In5P3As2 in Cm; DFT-r2SCAN (remark: doubtful: it includes the strain energy of another functional's geometry); enthalpy of formation: -0.4 eV per atom
trigonal Ge3As4 in #159, C_As (site 2 of 4), 1 in 16; DFT-PBEsol; unit-cell parameter a: 10.25 Å; c: 7.335 Å; mean distance between the dopant and its 3 nearest neighbours: 1.924 Å; relative variation of the volume per atom: -1.872 %
MoSe2, neutral Se_Mo in a sheet, 36-atom cell; optB88-vdW; electron affinity χ: 4.9 eV
orthorhombic Ti3NbC2 in #44, neutral V_Nb, 24-atom cell; revPBE; DOS within ~0.4 eV of E_F: 0.657 states/eV per atom
monoclinic Ge3Si3N8 in #6, O_N (site 4 of 8), 6.25% O; PW91; calculated widest band gap in the vicinity of the Fermi level: 1.725 eV; calculated energy gap between occupied and unoccupied states: 0.220 eV
monoclinic AsSbS3 in #12, neutral S_As, 30-atom cell; DFT (LDA); calculated widest band gap in the vicinity of the Fermi level: 0.450 eV; calculated energy gap between occupied and unoccupied states: 0.000 eV [measured: AsSbS3 (amorphous): optical gap = 1.93 eV (film, 298 K, indirect allowed Tauc fit, as-prepared, optical transmission)]
ScMn2AlC in P4/mmm; DFT-r2SCAN; magnetization M: 1.5 μB/atom
(11-20) trigonal MgCdTe2 surface in #156, 6.9 Å film; HSE06@PBE; VBM depth below vacuum: 6.1 eV
trigonal HfTiVN3 in #156, O_N (next to 3 Hf and 3 Ti), 8.33% O; DFT-PBEsol; DOS within ~0.4 eV of E_F: 0.493 states/eV per atom
SnGe5N8 in R-3m, O substituting for N (next to 4 Ge), 1 in 16; DFT (LDA); unit-cell parameter a: 5.867 Å; c: 14.73 Å; mean distance between the dopant and its 4 nearest neighbours: 2.077 Å; relative variation of the volume per atom: 1.620 %
(010) orthorhombic Mg2SnS3 surface in #71, 5.5 Å film; optB86b-vdW; VBM depth below vacuum: 5.0 eV
trigonal InGaAlAs3 in #156; PBE+D4 (remark: doubtful: the gap is so narrow that the bands may be crossed or inverted); calculated VBM–CBM gap: 0.1 eV
xenotime-type LuPO4, Ti_Lu, 1 in 6; DFT-PBEsol; net magnetic moment of the simulation cell (spin only): 0.999 Bohr magnetons; largest local spin magnetic moment μ_spin: 0.893 Bohr magnetons
rhombohedral AuGaPAs in #160; DFT-PBE; enthalpy of formation: -0.1 eV per atom
AgCu2Sn, (100) film, about 9 Å thick (on the ordered crystal's own axes), with In for the outermost Sn; DFT-PBE; DOS within ~0.2 eV of E_F: 0.395 states/eV per atom
NbMoS4 in Cm; vdW-DF-cx (remark: doubtful); DOS within ~0.4 eV of E_F: 0.439 states/eV per atom